Computed values

| crystal | space group | case | theory | remark | result |
|---|---|---|---|---|---|
| triclinic Zr$_2$Mo$_3$WO$_{16}$ | P1 | +0.5% biaxial strain parallel to (001) | hybrid DFT (HSE06) | - | calculated smallest direct gap 4.478 eV |
| HgIrF6 | R-3 | - | hybrid DFT (HSE06) | - | formation energy -1.6 eV per atom |
| tetragonal Zr$_5$Ru$_4$Co | P4/mmm | - | DFT (r2SCAN) | - | lattice constant a 3.254 Å; lattice constant c 16.09 Å; density 8.963 g/cm³; mean distance to the nearest neighbour 2.800 Å; shortest distance from Zr to its first shell of neighbours 2.767 Å; longest distance from Zr to its first shell of neighbours 3.254 Å |
| FePd7 | Fm-3m | +2.25% biaxial strain in the (110) plane | hybrid DFT (HSE06) | doubtful: the cells may be in different spin or electronic states, so their differences needn't come from the stated change | density of states within about 0.2 eV of the Fermi level 0.463 states/eV per atom; spin polarisation near the Fermi level -65.10 %; largest spin moment on one atom 3.698 μB |
| tetragonal Ta$_2$TiNb$_{12}$ | I4/m | uniaxial strain ∥ [001]: -2.25%, transverse dimensions constant | PET-MAD-S 1.6 (machine-learned potential) | - | energy relative to the unstrained cell 4.186 meV/atom; uniaxial stress, positive in tension -3.358 GPa |
| tetragonal V$_2$NbIr$_3$ | P4/mmm | - | hybrid DFT (HSE06) | - | calculated band gap 0.0 eV |
| trigonal SnPtS$_3$Te | P3m1 | uniaxial strain ∥ [11-20]: -0.8% | TPSS | - | density of states within about 0.2 eV of the Fermi level 0.255 states/eV per atom |
| monoclinic Sn$_2$HfH$_8$ | C2/m | - | vdW-DF2 | - | density of states within about 0.4 eV of the Fermi level 0.169 states/eV per atom |